First-principles data

transition state for diffusion of B into the Mo/Si-terminated tetragonal MoSi2(110) surface, 1.9 × 10¹⁴ B atoms/cm², between the preferred subsurface site in the top 2.15 Å and the preferred site 2.15–4.3 Å deep; rev-vdW-DF2 (remark: the saddle leads to a state with a displaced host atom); frozen-host vibration frequency of the boron atom for the softer of its two modes transverse to the path 432 cm^-1; B vibrational frequency (higher of two transverse modes, frozen lattice) 697 cm^-1